Relaxed structures from a DFT study of interstitial C near the interface of nitrided SiO2 on the polar faces of 4H-SiC

They can include metastable forms and reference structures, such as a clean host or a free molecule. Learned potentials proposed many of the starting structures, and made any amorphous part.

A periodic cell (C167H6N26O124Si244, charge -1, net moment 1 μB), relaxed in HSE06:
567
Lattice="10.6704 11.089 0 -11.524 11.089 0 -0.4669 -0.38 26.8402" pbc="T T T"
C -3.529 11.778 0.562
C 7.569 11.808 0.586
C 3.296 7.295 0.652
C 0.206 7.94 0.67
C -9.499 13.146 0.717
C 1.612 13.155 0.745
C 2.858 18.383 0.714
C -0.225 19.035 0.701
C -0.973 2.933 0.842
C -4.762 6.521 0.773
C -1.382 14.02 0.822
C -5.157 17.551 0.795
C 1.219 5.057 0.875
N -2.722 8.786 0.912
N 8.357 8.799 0.927
N -5.691 9.567 0.896
N -0.546 10.97 0.924
N 10.539 10.972 0.932
N -6.515 12.463 0.945
C 0.793 16.15 0.897
N -1.85 5.828 1.043
N 5.409 9.731 1.041
N -8.648 10.252 0.968
N 2.457 10.269 0.979
N 4.576 12.517 0.975
N -4.412 14.672 0.981
N 6.67 14.712 1.01
N -7.326 15.368 0.978
N 3.766 15.393 1.013
N -2.259 16.907 1.022
Si 5.074 7.931 1.11
Si -6.072 7.858 1.307
Si 2.014 8.552 1.317
Si -1.044 9.283 1.304
Si -3.991 10.005 1.277
Si 7.098 10.051 1.319
Si -1.787 12.218 1.33
Si 9.301 12.227 1.348
Si -1.495 20.376 1.321
Si 0.767 3.336 1.438
Si 2.961 5.537 1.41
Si -3.049 7.079 1.426
Si -6.959 10.762 1.387
Si 4.136 10.819 1.442
Si -9.952 11.415 1.381
Si 1.159 11.416 1.392
Si -4.836 12.983 1.366
Si 6.255 13.009 1.386
Si -7.762 13.685 1.369
Si 3.332 13.702 1.404
Si -2.741 15.222 1.444
Si -5.663 15.866 1.416
Si -3.494 18.154 1.402
Si 1.56 19.643 1.351
Si -2.321 4.142 1.464
Si -0.152 6.252 1.477
Si 0.345 14.422 1.45
Si 5.416 15.877 1.47
Si 2.517 16.616 1.459
Si -0.586 17.339 1.491
C -6.105 7.779 3.22
C 4.989 7.815 3.179
C 1.995 8.504 3.225
C -0.969 9.24 3.219
C -3.968 10.032 3.203
C 7.145 10.048 3.237
C -1.841 12.225 3.231
C 9.261 12.228 3.247
C 1.564 19.592 3.247
C -1.397 20.333 3.233
C 0.751 3.341 3.305
C -2.264 4.094 3.328
C 2.89 5.578 3.286
C -0.115 6.294 3.329
C -3.12 7.062 3.299
C -6.956 10.737 3.27
C 4.121 10.773 3.315
C -9.945 11.474 3.268
C 1.147 11.478 3.278
C -4.814 12.947 3.256
C 6.285 12.956 3.274
C -7.811 13.685 3.265
C 3.279 13.699 3.297
C 0.319 14.428 3.316
C -2.691 15.179 3.311
C -5.665 15.924 3.294
C 5.429 15.926 3.332
C 2.453 16.664 3.323
C -0.547 17.383 3.34
C -3.543 18.151 3.287
Si 0.303 1.614 3.899
Si 2.462 3.847 3.909
Si -0.544 4.569 3.932
Si -3.539 5.335 3.941
Si 4.596 6.105 3.874
Si 1.601 6.797 3.903
Si -1.404 7.542 3.913
Si -4.399 8.303 3.875
Si 6.681 8.305 3.853
Si -7.39 9.011 3.878
Si 3.72 9.014 3.861
Si 0.728 9.74 3.877
Si -2.257 10.488 3.854
Si 8.843 10.492 3.877
Si -5.248 11.235 3.89
Si 5.847 11.239 3.907
Si -8.236 11.968 3.901
Si 2.848 11.979 3.932
Si -0.13 12.699 3.902
Si -3.118 13.447 3.897
Si 7.982 13.447 3.913
Si -6.097 14.194 3.895
Si 4.998 14.186 3.923
Si 2.023 14.93 3.937
Si -0.98 15.655 3.934
Si -3.971 16.427 3.919
Si 4.155 17.16 3.926
Si 1.16 17.884 3.926
Si -1.843 18.633 3.915
Si 0.293 20.833 3.886
C 0.303 1.615 5.79
C 2.45 3.844 5.796
C -0.546 4.576 5.811
C -3.54 5.331 5.819
C 4.583 6.074 5.781
C 1.59 6.799 5.798
C -1.409 7.542 5.8
C -4.403 8.288 5.782
C 6.696 8.29 5.775
C -7.387 9.009 5.784
C 3.707 9.015 5.782
C 0.727 9.741 5.779
C -2.261 10.483 5.761
C 8.842 10.487 5.778
C -5.248 11.231 5.79
C 5.849 11.236 5.806
C -8.233 11.969 5.794
C 2.855 11.978 5.819
C -0.13 12.703 5.792
C -3.113 13.444 5.79
C 7.986 13.446 5.803
C -6.092 14.19 5.787
C 5.004 14.19 5.81
C 2.017 14.933 5.818
C -0.977 15.663 5.813
C -3.967 16.419 5.804
C 4.152 17.159 5.811
C 1.159 17.887 5.813
C -1.837 18.633 5.803
C 0.301 20.831 5.784
Si 0.741 3.344 6.408
Si -2.261 4.09 6.412
Si 2.883 5.574 6.404
Si -0.123 6.311 6.408
Si -3.117 7.056 6.423
Si -6.103 7.79 6.424
Si 4.994 7.793 6.409
Si 2.011 8.52 6.421
Si -0.977 9.263 6.412
Si -3.968 10.004 6.408
Si 7.129 10.001 6.41
Si -6.956 10.735 6.414
Si 4.137 10.735 6.419
Si -9.941 11.465 6.4
Si 1.15 11.464 6.407
Si -1.837 12.203 6.396
Si 9.266 12.205 6.403
Si -4.819 12.956 6.413
Si 6.28 12.954 6.429
Si -7.795 13.698 6.406
Si 3.298 13.699 6.427
Si 0.306 14.43 6.416
Si -2.695 15.18 6.405
Si -5.675 15.924 6.409
Si 5.425 15.919 6.432
Si 2.447 16.66 6.425
Si -0.558 17.399 6.414
Si -3.55 18.146 6.415
Si 1.58 19.608 6.428
Si -1.406 20.351 6.418
C -1.406 1.11 8.281
C 0.738 3.343 8.291
C -2.269 4.095 8.285
C -5.249 4.827 8.32
C 2.88 5.569 8.288
C -0.132 6.315 8.287
C -3.115 7.05 8.316
C -6.104 7.782 8.316
C 4.992 7.783 8.308
C -9.091 8.516 8.326
C 2.005 8.516 8.323
C -0.978 9.265 8.308
C -3.97 9.999 8.303
C 7.127 9.999 8.307
C -6.958 10.731 8.312
C 4.138 10.732 8.319
C -9.939 11.458 8.281
C 1.154 11.457 8.287
C -1.836 12.196 8.276
C -4.819 12.956 8.305
C 6.28 12.957 8.318
C -7.79 13.698 8.287
C 3.306 13.7 8.303
C 0.308 14.43 8.298
C -2.698 15.182 8.279
C -5.677 15.917 8.304
C 2.452 16.657 8.303
C -0.56 17.402 8.291
C -3.543 18.138 8.312
C -1.403 20.353 8.312
Si -1.003 2.843 8.865
Si -3.965 3.598 8.939
Si 1.167 5.103 8.883
Si -1.826 5.81 8.931
Si -4.824 6.552 8.946
Si 6.271 6.552 8.937
Si 0.294 8.026 8.949
Si -2.683 8.777 8.938
Si 8.412 8.775 8.938
Si -5.676 9.5 8.944
Si 5.42 9.498 8.944
Si -11.64 10.987 8.934
Si -0.545 10.987 8.935
Si -3.539 11.723 8.93
Si 7.56 11.721 8.935
Si -6.527 12.461 8.932
Si 4.571 12.459 8.943
Si -9.487 13.173 8.881
Si 1.608 13.17 8.889
Si -1.434 13.931 8.863
Si -4.395 14.688 8.928
Si -7.379 15.423 8.939
Si 0.736 16.19 8.89
Si -2.258 16.898 8.929
Si -7.809 7.284 8.958
Si 3.29 7.284 8.95
Si -8.667 10.24 8.952
Si 2.429 10.239 8.955
Si 3.718 15.422 8.954
Si -0.135 19.114 8.952
C -1.012 2.839 10.713
C 1.167 5.112 10.746
C -9.478 13.159 10.742
C 1.619 13.158 10.749
C -1.44 13.926 10.712
C -3.958 3.601 10.833
C -1.824 5.804 10.834
C -4.821 6.548 10.842
C -2.681 8.783 10.831
C -5.683 9.486 10.843
C 5.413 9.486 10.846
C -11.633 10.995 10.838
C -0.536 10.995 10.84
C -3.536 11.725 10.826
C 7.562 11.725 10.832
C -6.532 12.458 10.827
C 4.566 12.458 10.838
C -4.386 14.69 10.823
C -7.377 15.422 10.849
C 0.739 16.2 10.751
C -2.253 16.892 10.831
C -5.249 17.637 10.835
C -3.109 19.871 10.832
C -7.817 7.273 10.864
C 3.28 7.273 10.859
C 0.28 8.02 10.859
C -8.675 10.232 10.862
C 2.423 10.231 10.867
C 3.721 15.421 10.861
C -0.148 19.108 10.86
Si 0.733 3.339 11.136
Si 0.305 14.426 11.139
Si -1.388 1.147 11.432
Si -2.23 4.067 11.436
Si -3.105 7.051 11.433
Si -3.977 10.002 11.447
Si 7.119 10.002 11.45
Si -1.816 12.236 11.432
Si -4.825 12.966 11.43
Si 6.274 12.965 11.439
Si -2.66 15.155 11.431
Si -3.535 18.139 11.429
Si -5.231 4.826 11.48
Si 2.845 5.544 11.484
Si -0.119 6.28 11.485
Si -6.111 7.754 11.492
Si 4.985 7.753 11.488
Si -9.114 8.498 11.482
Si 1.985 8.497 11.484
Si -0.979 9.283 11.473
Si -6.957 10.729 11.452
Si 4.139 10.728 11.46
Si -9.935 11.487 11.495
Si 1.163 11.486 11.502
Si -7.819 13.694 11.451
Si 3.277 13.692 11.461
Si -5.659 15.914 11.47
Si 2.417 16.633 11.489
Si -0.549 17.367 11.485
Si -1.407 20.372 11.471
C 0.734 3.331 12.859
C 0.306 14.419 12.862
C -1.37 1.173 13.331
C -3.097 7.062 13.298
C -3.987 10.01 13.331
C 7.108 10.011 13.336
C -6.961 10.712 13.34
C -1.798 12.261 13.331
C -4.84 12.975 13.299
C 6.257 12.976 13.308
C -3.526 18.149 13.294
C -2.193 4.051 13.354
C -5.191 4.834 13.395
C 2.824 5.503 13.423
C -0.128 6.253 13.44
C -6.13 7.722 13.414
C 4.968 7.721 13.411
C -9.132 8.486 13.367
C 1.967 8.484 13.37
C -0.984 9.314 13.383
C 4.136 10.712 13.351
C -7.837 13.704 13.358
C 3.26 13.703 13.37
C -2.622 15.138 13.35
C -5.618 15.921 13.384
C 2.396 16.592 13.425
C -0.557 17.341 13.438
C -1.414 20.403 13.381
C -9.935 11.507 13.482
C 1.164 11.507 13.491
Si 0.358 1.843 13.882
Si -2.691 2.359 13.922
Si 2.211 3.737 13.873
Si -0.373 4.384 13.889
Si -3.43 5.335 13.92
Si -7.416 8.985 13.922
Si 3.682 8.981 13.926
Si -2.294 10.555 13.938
Si 8.802 10.556 13.937
Si -5.268 11.25 13.928
Si 5.827 11.252 13.94
Si -0.07 12.931 13.886
Si -3.119 13.446 13.918
Si 1.781 14.826 13.878
Si -0.802 15.472 13.889
Si -3.86 16.421 13.914
Si 4.552 5.959 14.048
Si -1.418 7.586 13.956
Si -4.398 8.267 13.962
Si 6.698 8.265 13.961
Si -8.192 11.979 13.984
Si 2.907 11.979 14.002
Si -6.103 14.216 13.976
Si 4.994 14.218 13.987
Si -1.849 18.673 13.95
Si -6.548 5.961 14.054
Si 1.566 6.732 14.082
Si -10.383 9.745 14.061
Si 0.719 9.743 14.065
Si 1.137 17.823 14.075
C 0.736 3.3 15.172
C 0.305 14.39 15.175
H -4.382 8.267 15.442
H 6.713 8.261 15.442
O -3.131 5.461 15.531
O -7.619 8.946 15.544
O 3.485 8.935 15.549
O -3.565 16.543 15.526
O -2.708 2.188 15.561
O -2.548 10.737 15.572
O 8.55 10.738 15.571
O -7.888 12.057 15.604
O 3.214 12.06 15.625
O -3.14 13.274 15.558
O 4.551 5.665 15.687
N -1.587 7.784 15.669
N -5.224 11.495 15.669
N 5.874 11.502 15.683
N -6.147 14.187 15.737
N 4.946 14.191 15.747
O 4.115 16.756 15.694
N -2.021 18.866 15.664
N 0.74 9.426 15.81
N 0.303 20.518 15.807
N 1.631 6.792 15.863
N 1.203 17.888 15.853
Si -3.606 11.838 16.182
Si 7.495 11.841 16.185
H 0.722 3.271 16.26
Si -8.973 8.441 16.278
Si 2.13 8.434 16.286
Si -6.47 12.546 16.262
Si 4.631 12.555 16.286
H 0.288 14.362 16.262
Si -2.102 6.327 16.428
Si -2.534 17.408 16.422
O -0.735 5.448 16.698
Si -0.611 8.779 16.699
Si -6.512 15.573 16.723
Si 4.584 15.578 16.731
O -1.162 16.535 16.687
Si -1.048 19.863 16.692
Si 0.612 6.256 17.183
Si 0.185 17.346 17.167
O -4.967 5.168 17.696
O -2.874 6.773 17.746
O 0.031 7.682 17.721
O -5.407 16.253 17.708
O -3.303 17.845 17.743
O -0.397 18.77 17.712
O -8.518 8.434 17.805
O 2.579 8.432 17.815
O -1.289 9.705 17.837
O -3.617 11.938 17.761
O 7.494 11.938 17.764
O -7.606 14.996 17.814
O 3.505 15.011 17.844
O -1.749 20.772 17.829
O -6.64 12.572 17.87
O 4.484 12.603 17.902
Si -4.209 6.326 18.523
Si -4.648 17.424 18.52
O 1.15 5.65 18.612
O 0.738 16.741 18.59
O -5.131 7.644 18.718
O 5.963 7.663 18.686
Si -7.545 13.639 18.713
O 0.256 0.646 18.834
Si 3.583 13.667 18.761
O -0.137 11.753 18.861
O -9.034 13.057 18.926
O 2.105 13.062 18.977
Si -1.066 10.472 19.239
Si -1.523 21.545 19.226
Si -8.639 8.848 19.345
O -5.06 10.312 19.31
O 6.016 10.327 19.306
Si -3.898 11.447 19.265
Si 7.19 11.45 19.263
Si 2.463 8.841 19.358
O -9.044 10.411 19.375
O 2.07 10.408 19.389
Si -9.822 11.82 19.561
Si 1.308 11.822 19.594
Si -5.565 8.82 19.744
Si 5.534 8.823 19.735
O -2.519 10.818 19.775
O 8.555 10.798 19.785
O -3.637 5.749 19.909
O -4.082 16.888 19.927
Si 0.684 6.355 20.043
O -7.158 8.768 19.968
O 3.945 8.755 19.977
Si 0.256 17.447 20.013
O -0.954 6.183 20.134
O 1.427 7.819 20.084
O -4.111 12.789 20.131
O 7 12.799 20.125
O -1.376 17.25 20.089
O 0.997 18.912 20.071
O -6.894 13.8 20.164
O 4.21 13.871 20.226
O -0.364 9.829 20.59
O -0.808 20.904 20.571
Si -2.287 5.474 20.759
Si -2.719 16.591 20.751
O -2.147 3.847 20.88
O -2.649 14.964 20.894
O 6.225 8.442 21.13
O -4.9 8.448 21.158
O -10.117 11.959 21.16
O 1.018 11.954 21.193
Si -3.167 2.668 21.342
Si -3.654 13.768 21.348
O 1.184 5.649 21.417
O 0.762 16.748 21.388
Si -6.459 13.622 21.702
Si 4.727 13.689 21.744
Si -10.885 10.682 21.834
Si 0.229 10.687 21.866
O -5.051 14.407 21.881
O 6.143 14.465 21.883
O -2.569 6.097 22.21
O 7.666 10.301 22.219
O -3.476 10.386 22.164
O -6.122 12.102 22.17
O 5.074 12.158 22.16
O -2.899 17.259 22.199
O -2.476 1.765 22.496
Si 6.596 9.138 22.523
Si -4.483 9.186 22.515
O -2.922 12.9 22.506
O -7.701 14.094 22.601
O -0.557 0.047 22.793
O -9.818 9.925 22.789
O 1.27 9.932 22.845
O -0.997 11.165 22.779
O 3.598 14.189 22.766
Si 1.227 5.829 23.028
Si -2.558 11.403 23.009
Si 8.55 11.365 23.034
Si 0.878 16.839 22.994
O 5.319 9.801 23.24
O -5.759 9.788 23.29
O -3.755 8.127 23.442
Si -3.386 6.572 23.496
O 1.906 7.185 23.526
O 7.21 8.031 23.476
Si 4.878 11.318 23.532
O 1.425 15.417 23.494
Si -3.776 17.613 23.495
O 1.932 17.967 23.458
O 2.02 4.567 23.618
Si -6.239 11.296 23.569
O -4.982 16.558 23.64
O -4.726 5.685 23.684
O -0.228 5.888 23.717
O 3.31 11.36 23.814
O -0.493 17.176 23.764
O -7.79 11.266 23.943
Si 3.21 3.569 23.983
O 4.302 6.793 23.952
Si 2.768 14.726 24.033
Si -9.076 10.337 24.178
Si 2.123 10.338 24.174
Si 5.262 5.657 24.614
O -2.906 11.076 24.572
O 8.202 11.081 24.603
O -6.52 7.309 24.707
Si 3.015 7.475 24.681
O -7.066 15.343 24.733
Si -5.82 5.852 24.849
O -2.497 6.494 24.821
Si -8.117 7.496 24.806
O -5.369 11.946 24.788
O 5.721 11.915 24.797
O 3.752 15.764 24.785
O -2.855 17.601 24.804
O -8.578 9.017 24.934
O 2.838 9.075 24.869
O -8.98 13.571 24.97
Si -1.017 5.988 25.12
O -10.052 11.181 25.14
O 2.224 13.617 25.074
Si -1.375 17.112 25.12
O -0.106 2.119 25.234
O 1.177 11.179 25.184
O -0.455 13.197 25.24
O -2.854 2.339 25.383
O -3.219 13.426 25.364
Si -3.91 11.937 25.527
Si 7.171 11.923 25.548
O -1.513 15.526 25.479
O -1.179 4.434 25.558
Si 1.378 1.619 25.679
Si 1.032 12.709 25.708
Si -1.758 13.968 25.844
Si -1.397 2.875 25.87
O 2.603 6.714 26.075
O -0.314 7.098 26.118
O -0.717 18.215 26.15
O -5.005 5.859 26.235
C 5.657 6.404 26.208
O 5.071 7.629 26.231
O 2.114 17.782 26.152
H 0.784 4.682 26.626
H 0.372 15.774 26.649
